{"formula": "amorphous In-Ga-Zn oxide (In:Ga:Zn = 1:1:2)", "case": "O atom (neighbours Ga at 1.87 Å (which has 4 O), Zn at 1.99 Å (4 O), In at 2.09 Å (4 O), Zn at 2.28 Å (5 O); 3.78 Å from the defect) at an O vacancy holding one H (charge 0; as H on metal; the missing O was bonded to 2 In and 2 Zn; nearest metals In at 1.9 Å, Zn at 2.0 Å, Zn at 2.2 Å, In at 2.7 Å and Zn at 3.5 Å)", "xc": "HSE06 on r²SCAN geometries", "remark": "a learned potential made the glass; this form is never the stable one in HSE06", "net s spin on the atom (in its PAW sphere) [electrons]": 0.005, "net p spin on the atom (in its PAW sphere) [electrons]": 0.048}